Simulation summary

[HSE06 (partly with r²SCAN force constants) + T-matrix and Boltzmann transport] C [Fd-3m], Mo on C's site, charge +1, 1 unpaired electron, no free-carrier scattering, 1e20 defects/cm³ (remark: the same calculation in r2SCAN missed its lab check on dopants that give free carriers; leaves out scattering by the defect's spin or reorientation; rough, as its electronic state depends on the k-points): average phonon-defect scattering rate at 4 THz due to the mass difference only = 3.1 ns⁻¹, average phonon-defect scattering rate at 6 THz due to the mass difference only = 35 ns⁻¹, average phonon-defect scattering rate at 8 THz due to the mass difference only = 540 ns⁻¹, average phonon-defect scattering rate at 12 THz due to the mass difference only = 150 ns⁻¹, average phonon-defect scattering rate at 16 THz due to the mass difference only = 67 ns⁻¹, average phonon-defect scattering rate at 24 THz due to the mass difference only = 75 ns⁻¹
[r²SCAN+rVV10] magnesium and titanium co-doped AlN, rocksalt phase, at 4.17% and 4.17% of the cation sites, respectively, 0 GPa, Al44Mg2Ti2N48 quasirandom supercell, single configuration: effective coordination number of N = 6.0, average first-shell bond length of N = 2.026 angstrom
[transition-state theory on rev-vdW-DF2//r²SCAN+rVV10] a-Al2O3 (7.2 OH/nm²), full inhibitor layer of trimethylamine (bound by NMe3 → NMe3*), 0.9 molecules per nm² in a 1.11 nm² surface cell (remark: r2SCAN+rVV10 missed its lab check on layers' densities and losses; another form might fill its gaps; one patch of a glass that a learned potential made; the slab has a lower form; this layer may not form): decadic logarithm of the molecular desorption rate constant in s⁻¹ at 150 °C = 3.9, decadic logarithm of the molecular desorption rate constant in s⁻¹ at 250 °C = 6.5, decadic logarithm of the molecular desorption rate constant in s⁻¹ at 350 °C = 8.2, decadic logarithm of the molecular desorption rate constant in s⁻¹ at 450 °C = 9.4
[HSE06 on r²SCAN geometries] amorphous InGaZnO4 of low density (4.75 g/cm³), Zn atom (bonded to 4 O at 1.91 to 2.00 Å), defect-free, quenched sample 1 (remark: such values missed their lab check; a learned potential made the glass): ⁶⁷Zn C_Q = -14.0 MHz
[DD-r²SCAN + one-dimensional multiphonon theory with HSE06 coupling] wurtzite GaN [No. 186], substitutional iridium impurity at the gallium site (IrGa), μ_tot(q = +1) = 1 μB, μ_tot(q = 0) = 2 μB (remark: from an extrapolated curve; other routes probably dominate; such values missed their lab check badly, and real capture can be far faster): direct multiphonon-emission cross section for conduction-band electron capture at 300 K, q = +1 = 6.7e-18 cm², direct NMP hole capture cross section, 300 K, charge state 0 = 2.9e-22 cm²
[PBEsol + Boltzmann transport with a constant relaxation time] Rh3Bi2S2 [C2/m], r2SCAN structure, axes c < b < a (remark: the same calculation in r2SCAN missed its lab check on Hall coefficients for a constant mean free path; a component's sign depends on the scattering that is assumed; so anisotropic that a polycrystal's value can lie far from the mean): ordinary ⟨RH⟩ (295 K, B → 0, orientation average) = -1.65 ×10⁻¹⁰ m³/C
[HSE] a-In-Ga-O (In:Ga = 1:2) containing an H_i defect, number of atoms: 180, sample index: 6 (remark: a learned potential made the glass; not checked against measurements; the RPA puts such levels lower in energy): E_CBM − ε(+1/-1) for the lowest-energy site at each q (hydride only at q = -1) = -0.61 eV, energy of the conduction band minimum relative to the (+1/-1) transition level, between each charge state's most favourable site = -0.38 eV
[r²SCAN] monoclinic HfO2, substitutional tellurium impurity at the oxygen site (TeO), O site surrounded by 4 Hf atoms averaging 2.20 Å away, m_tot(q = +5) = 1 μB, m_tot(q = +4) = 0 μB, q = +5 not in its ground-state configuration (remark: it has rearranged away from the named sites; one charge is never the lowest (negative U); an unsure charge correction; such values missed their lab check): reorganisation energy λ for q = +5, starting at the q = +4 equilibrium geometry = 0.77 eV, Huang-Rhys parameter for charge state +5, from the relaxed geometry of charge state +4 = 26, effective phonon energy at charge +5, +5/+4 configuration coordinate = 22 meV, reorganisation energy λ for q = +4, starting at the q = +5 equilibrium geometry = 0.98 eV, Huang-Rhys parameter for charge state +4, from the relaxed geometry of charge state +5 = 33, effective phonon energy at charge +4, +5/+4 configuration coordinate = 23 meV
[RPBE + Boltzmann transport] HfRuP [P-62m] (remark: the same calculation in r2SCAN missed its lab check; the phonons aren't converged; the lattice has imaginary phonons at 295 K in one or more functionals; the mean free path is too short for Boltzmann transport to be reliable): λa at 295 K, electron mean free path from (ρλ)_a/ρph,a = 0.534 nm, c-axis electron mean free path at 295 K, ρλ/ρph = 0.670 nm, current-weighted electron MFP along a at 295 K = 0.670 nm, current-weighted electron MFP along c at 295 K = 0.903 nm
[ωB97M-V/SMD//B3LYP-D4] Si–Si oxidation by HO2⁻(aq) in silicon modeled as the SiF3-SiH3 cluster, 1 M etchant, +3 explicit H2O, multi-step oxidation (remark: this method missed its lab check; no saddle was found, so a constrained structure stands in for it): electronic energy change from the separated reactants to the first transition state (forming the Si-O bond) = -22.7 kJ/mol
[r²SCAN+rVV10//rev-vdW-DF2] the reaction OH* → H* + O* on W(110) (remark: not checked against measurements): reaction energy for separately adsorbed reactants and products = -1.41 eV
[r²SCAN-D4//PBE0-D3(BJ)] the gas-phase reaction Hf(NEt2)4 + HF → HfF(NEt2)3 + HNEt2 (remark: not checked against measurements): ΔH_298K for the reaction = -136.7 kJ/mol